Computed values

crystal	space group	system	theory	remark	result
monoclinic hafnium(IV) oxide	P2₁/c	point defect F_O, three-coordinate oxygen site, defect charge +1	r2SCAN + T-matrix	not checked against measurements; the defect's scattering is probably a little low; a charged defect's resonance can depend on the cell's size; the host's anharmonic force constants fit less well than usual	lowest resonant phonon-scattering frequency, sharp or broad, from the scattering phase shifts 6.7 THz
formation of Ga(CH₃CH)(C₂H₅)₂ and OH from Ga(C₂H₅)₃ and a free O atom via gas-phase abstraction	-	-	ωB97X-D3(BJ)	-	q_Hirshfeld(Ga) in product 1 0.46 e; newly formed O–H bond distance in product 2 0.98 Å; O–H Mayer bond order in the second product (new bond) 0.99; partial atomic charge of oxygen in the second product (Hirshfeld method) -0.17 e
monoclinic zirconium(IV) oxide	P2₁/c	Ge_Zr–Ti_Zr pair, charge +1, spin 1/2, about C1 symmetry, nucleus: O with 1 Ge at 1.88 Å, 2 Zr at 2.26 to 2.77 Å and 1 Ti at 2.44 Å, 2.3 Å from the atom with the most spin	r2SCAN on HSE06 geometries	a lower, rearranged state exists	¹⁷O C_Q 5.50 MHz; Voronoi atomic spin population ρ 0.260 electrons
beta-trisilicon tetranitride	-	O_N–V_N pair, N sites with 3 Si ligands, mean bond length 1.73 Å, and 3 Si ligands, mean bond length 1.74 Å, net spin moment 0 μB when the charge is 0 and 1 μB when it is -1, metastable geometry at charge -1	r²SCAN	this method missed its lab check	acceptor level (-/0) above E_v 3.85 eV; acceptor level (-/0) below E_c 1.14 eV
an O vacancy with added S near the interface of amorphous HfO2 on amorphous InGa3Zn2O8	-	0.2 Å into the amorphous HfO2 from interface 1	r²SCAN	one site in one model; the glass itself may hold the carrier; the passivant doesn't stay bonded at the defect; the defect moves or rebonds away from this site; includes a wider rearrangement of the stack; an unsure charge correction; the same calculation in HSE06 missed its lab check	(+6/+4) charge transition level above the a-InGa₃Zn₂O₈ VBM 1.57 eV
reaction Mo(PhEt)2* → Mo(PhEt)* + PhEt* on Mo(110) precovered with 9.1 CO per nm²	-	1.75 nm² cell, PhEt: ethylbenzene	rev-vdW-DF2	this method missed its lab check on clean surfaces' barriers; the path may rise further; any barrier to entering the layer is left out; only an estimate, as no saddle converged	transition-state energy referenced to the vapour-phase reactant -1.08 eV
HfF₄(100) plus one HfF₄ unit	-	ligand transfer F* + Hacac → acac* + HF, which hands acac to the added Hf atom (originally bonded to 6 F), in-plane supercell area: 1.52 nm2	ωB97M-V//r2SCAN+rVV10	not checked against measurements	energy of adsorption before the reaction step (negative if bound) -2.19 eV; reaction energy from the separated reactants to the separated products -0.89 eV; E(adsorbed products) − E(separated reactants) -1.38 eV; desorption energy of the gaseous reaction product 0.49 eV; overall reaction energy for the lowest-energy surface structure found, separated reactants to separated products -1.12 eV
gaseous MgH(OEt)	-	name: ethoxohydridomagnesium	binary-encounter-Bethe (BEB) theory on Hartree-Fock orbitals with an ωB97M-V threshold	this method missed its lab check	peak electron-impact total ionization cross section (TICS) 10.2 Å²
Zr substituting for Mo next to O substituting for S in free-standing single-layer 2H-MoS₂	-	-	HSE	not checked against measurements	formation energy when neutral (from hcp Zr, O2 gas, bcc Mo and α-S) -1.75 eV
amorphous Ga-Zn mixed oxide with a molar Ga-to-Zn ratio of 5:1	-	Ga atom (bonded to 4 O; 3.31 Å from the defect) at interstitial H (charge -1; as H on metal; nearest metals Ga at 1.7 Å, Zn at 1.7 Å, Ga at 3.0 Å, Ga at 3.1 Å and Ga at 3.2 Å)	LAK on r2SCAN geometries	such values missed their lab check; a learned potential made the glass; usually not the lowest form at this charge; includes a lasting rearrangement of the glass	⁷¹Ga C_Q -18.2 MHz
hexagonal molybdenum monocarbide	P-6m2	point defect In_C	PBEsol on r2SCAN geometries	not checked against measurements	solution energy of In relative to bulk In and diamond 9.21 eV
the reaction Si3H8* → SiH3SiHSiH3* + H* on Co/Si-terminated CoSi(100) precovered with 1.9 (EtCp) per nm²	-	1.56 nm² cell	harmonic transition-state theory on rev-vdW-DF2	this method missed its lab check on clean surfaces' barriers; it may split as it lands; the barrier may be too high, as the path starts above the reactants' lowest state	log10 k_f(200 °C) in s⁻¹ 8.3; log10 k_f(300 °C) in s⁻¹ 9.3; log10 k_f(400 °C) in s⁻¹ 9.9